Simulation summary

Ba2IrHO3 (space group Immm, #71) | r2SCAN meta-GGA | formation energy -1.85 eV/atom